DFT results

Compound  Symmetry  Functional  Remark  Threshold energy for direct absorption of 1 per micrometer [eV]  Calculated absorption onset energy minus bandgap [eV]  Threshold energy for direct absorption of 10 per micrometer [eV]  Direct optical absorption coefficient α at λ = 589 nm [per μm]  Ideal PCE at 0.5 μm absorber thickness (direct transitions only) [%]
Cs3Ho2YS6  C2/m  r2SCAN+rVV10 shifted to the HSE06 gap  4f levels left out  3.63  0.61  3.78  0.00  0.7
Sr2KSbCl8  P2/m  r2SCAN+rVV10 shifted to the HSE06 gap  -  3.92  0.00  4.16  0.00  0.1
BaCaCdCl6  P-31c  r2SCAN+rVV10 shifted to the HSE06 gap  -  6.05  0.13  6.33  0.00  0.0
TaPa3Na4N8  R-3m  r2SCAN shifted to the HSE06 gap  -  3.27  0.50  3.50  0.00  2.1
NiCs3F7  P4/mbm  r2SCAN+U shifted to the HSE06 gap  -  4.56  1.79  4.70  0.00  1.4
Cm(CO3)F  P-62m  r2SCAN shifted to the HSE06 gap  -  6.55  0.06  6.68  0.00  0.0
Ca5Ta4O15  P-3c1  r2SCAN shifted to the HSE06 gap  -  4.99  0.06  5.67  0.00  0.0
NpIn2KCl6  R3  r2SCAN+rVV10 shifted to the HSE06 gap  -  4.22  0.68  5.03  0.00  0.2
Rb2Se2O7  C2/c  r2SCAN shifted to the HSE06 gap  -  5.96  0.59  6.46  0.00  0.0
BaV2F12  C2  r2SCAN+rVV10 shifted to the HSE06 gap  -  5.03  0.05  5.11  0.00  0.0
C16H14CoN8  P2_1/c  r2SCAN+rVV10 shifted to the HSE06 gap  -  3.88  0.24  5.29  0.00  0.1
NbTi2La2RbO10  P4mm  r2SCAN shifted to the HSE06 gap  -  4.29  0.96  4.87  0.00  0.2